Calculated properties

When unstrained SrO (Fm-3m) is measured, the electron mass is 0.77 m_e (polaron, Hall mobility). SrO (space group P63/mmc) (+1% biaxial strain in the (11-20) plane) was studied in DFT-LDA (remark: doubtful), where its mean electron effective mass equals 0.69 m_e.

MnCo2Al5 (space group I4/mmm) was studied in WC, where its density of states within about 0.2 eV of the Fermi level equals 0.417 states/eV per atom, its spin polarisation near the Fermi level equals 36.70 % and its largest spin moment on one atom equals 2.150 μB.

corundum-type V2O3 (space group R-3c) (+0.5% biaxial strain in the (11-20) plane) was studied in r2SCAN meta-GGA, where its net magnetic moment equals 0.80 μB/atom.

NaIn3 (space group Pm-3m) was studied in WC, where its volume equals 25.1 Å³/atom.

Within LDA (VWN), Pb2SnNb3O9 (space group Cmmm) (+3.38% shear deformation between [100] and [001]) is found to have a density of states within about 0.4 eV of the Fermi level of 0.363 states/eV per atom.

IrNiSi (space group P4/nmm) was studied in DFT-LDA, where its density of states within about 0.2 eV of the Fermi level equals 0.758 states/eV per atom.

Within SevenNet-0 (machine-learned potential), CoNi7 (space group Fm-3m) (remark: without LO-TO splitting) is found to have a highest zone-center phonon frequency of 320 cm-1.

Pb2Hg2SSe3 (space group P3m1) was studied in ωB97X, where its computed band gap equals 4.91 eV.

Within HSE06 hybrid DFT, W3Pd2 (space group I4/mmm) is found to have a computed band gap of 0.00 eV.

Within r2SCAN meta-GGA, Cd3STe2 (space group Imm2) is found to have a volume of 31.7 Å³/atom.

Within DFT (PBEsol), V3WGe8 (space group Immm) is found to have a volume of 14.5 Å³/atom.

Within Stillinger-Weber (force field), ordered Hg0.5Zn0.5S (space group P63mc) (using the HgZnSe2 cell parameters) is found to have a lowest optical phonon at the zone centre (negative if imaginary) of 41.30 cm⁻¹.

CsZn4P2As (space group P4/mmm) was studied in DFT-LDA, where its lowest optical phonon at the zone centre (negative if imaginary) equals 38.78 cm⁻¹.

Within DFT (PBEsol), TaIrCuIn (space group F-43m) (remark: doubtful: the gap is so narrow that the bands may be inverted) is found to have a hole mass (harmonic mean over directions) of 0.767 m_e.

Within DFT (PBEsol), PbCd2SnSe4 (space group Fmmm) is found to have a formation energy of -0.47 eV/atom.

Hf2Ta7C6 (space group P1) was studied in OFR2, where its computed band gap equals 0.00 eV.

Within HSE12s, CaNiF6 (space group R-3) (remark: doubtful) is found to have a hole mass (harmonic mean over directions) of 6.864 m_e.

Cu2SiS2Te (space group Imm2) was studied in DFT (PBEsol), where its volume equals 19.7 Å³/atom.

Within HSE06 hybrid DFT, Ag3NpO4 (space group Fmmm) is found to have a net magnetic moment of 0.25 μB/atom.

ordered Al0.5Ga0.5Te (space group Cm) was studied in DFT-LDA (remark: doubtful), where its mean electron effective mass equals 0.27 m_e.

Within r2SCAN meta-GGA, HgSiSe (space group P3m1) (pressure: 2 GPa) is found to have a volume of 21.9 Å³/atom.

Within PET-OMat-S (machine-learned potential), CuAg5 (space group Cmmm) is found to have a bulk modulus of 92 GPa.

V4CrMn (space group P4/mmm) ((100)-plane biaxial strain: +1.2%) was studied in r2SCAN meta-GGA, where its density of states within about 0.2 eV of the Fermi level equals 0.822 states/eV per atom and its mean in-plane stress, positive in tension equals 5.130 GPa.

Within DFT (PBEsol), Y3Ga2PbGe (space group Cm) (remark: without LO-TO splitting) is found to have a highest zone-center phonon frequency of 256 cm-1.